Calculated properties

When Zr2WV3 [R-3m, No. 166] (cell parameters taken from Zr2WMo3) is calculated with PBEsol, the density of states N(E) averaged over approximately EF ± 0.2 eV is 1.892 states/eV per atom, the ħω_p (directional average) is 3.798 eV, the ab-plane unscreened plasma frequency is 3.549 eV, the unscreened plasma frequency along c is 4.252 eV, the ρ × λ (directional average) is 8.640 10⁻¹⁶ Ω m² and the product of resistivity and electron mean free path in the ab plane is 9.610 10⁻¹⁶ Ω m².

When Ga3B2As5 [Imm2, No. 44] is calculated with TPSS (remark: doubtful: it includes the strain energy of another functional's geometry), the formation enthalpy is -0.08 eV per atom.

When TiRhAg2 [I4/mmm] (at 4.5 GPa) is calculated with OFR2, the computed energy gap is 0.00 eV.

When Al4S4TeSe [Cm] (-1.5% biaxial strain in the (100) plane) is calculated with rVV10 (remark: without LO-TO splitting), the highest phonon wavenumber at q = 0 (without LO–TO splitting) is 478 cm^-1.

We ran LDA on CaIn3Pd4 [Im-3m] (remark: doubtful) and found that its mixing energy relative to CaPd and InPd in the Pm-3m structure is -53.78 meV atom⁻¹.

When HfSeTe [P3m1, No. 156] is calculated with SCAN+rVV10, the density of states N(E) averaged over approximately EF ± 0.2 eV is 0.132 states/eV per atom.

We ran BEEF-vdW on Ni4Ag [C2/m, No. 12] and found that its computed energy gap is 0.00 eV.

We ran HSE06 on AgAuZnGeTe4 [I-4, No. 82] and found that its electron band mass is 0.05 m_e.

When Mg4HgSe2Te3 [Imm2, No. 44] is calculated with AM05, the directionally averaged hole effective mass (harmonic mean) is 0.413 m_e.

When ZrVS4 [P2/m, No. 10] is calculated with LDA, the net magnetization is 0.16 μ_B/atom.

We ran PBEsol on W5Mo [P4/mmm, No. 123] and found that its ρλ along the c-axis is 7.852 10⁻¹⁶ Ω m².

When LaScAs [P4/nmm, No. 129] (cell parameters taken from SrScAs) is calculated with WC, the density of states N(E) averaged over approximately EF ± 0.2 eV is 1.432 states/eV per atom.

When Pd2PtSn [P4/mmm] (-4.5% biaxial strain in the (001) plane) is calculated with HISS, the computed energy gap is 0.00 eV.

When Zr2TiNi [P4mm] is calculated with MACE-MPA-0 (machine-learned potential), the atomic volume is 18.2 Å3/atom.

When Cd3ZnTe2S2 [Pmm2] is calculated with PBEsol, the directionally averaged hole effective mass (harmonic mean) is 0.166 m_e, the modulus of rigidity (Hill average) is 17.30 GPa, the Young's modulus E in the Hill approximation is 46.72 GPa, the Γ-point frequency of the computational cell's topmost phonon branch is 276.5 cm^-1, the mixing energy relative to Cd3ZnS4 and Cd3ZnTe4 in the Pmm2 structure is 39.26 meV atom⁻¹ and the polycrystalline Poisson's ratio ν (Hill average) is 0.351.

When MgCd2WO6 [R3] (at 5 GPa) is calculated with LDA, the computed Eg (direct) is 2.517 eV.